Calculated properties

optB86b-vdW predicts that a 2D sheet of rhombohedral GeSb2Te4 [R3m, #160] (2 monolayers) (remark: doubtful) has a work function Φ of 5.4 eV.